Ba3Hf2PbO9 (P-3m1)
functional: DFT-LDA
theoretical min. direct gap: 3.246 eV

trigonal ZrTi₂Pt₃Si₃ (P3m1, #156), +1% isotropic strain within the (0001) plane
functional: hybrid DFT (HSE06)
theoretical min. direct gap: 2.200 eV

tetragonal Ca₄SbTe₂Cl (I4/mmm, #139)
functional: r²SCAN50
theoretical min. direct gap: 4.087 eV

rhombohedral Na₄HgP₂ (R3̄m, #166)
functional: DFT (r2SCAN)
theoretical min. direct gap: 1.490 eV

tetragonal BeHg₂MgTe₄ (I4̄, #82)
functional: DD-RSH-CAM+SOC
theoretical min. direct gap: 1.497 eV

rhombohedral K₂ScTlI₆ (R3, #146)
functional: hybrid DFT (HSE06)
theoretical min. direct gap: 3.413 eV

orthorhombic Cd₅MgS₄Se₂ (Pmm2, #25)
functional: WC
theoretical min. direct gap: 1.183 eV

CrVO4-type indium vanadate, +0.75% [010]/[001] shear strain
functional: evGW0@r²SCAN
theoretical min. direct gap: 5.970 eV